First-principles data

HSE06 on r2SCAN geometries predicts that a Zn atom (bonded to 5 O; 3.94 Å from the defect) at an O vacancy (charge 0; the missing O was bonded to 3 In and 1 Ga; nearest metals In at 1.8 Å, In at 2.0 Å, In at 2.2 Å, Ga at 2.4 Å and Ga at 3.3 Å) in amorphous InGaZnO4 (remark: such values missed their lab check; a learned potential made the glass) has a C_Q(⁶⁷Zn) of 29.6 MHz.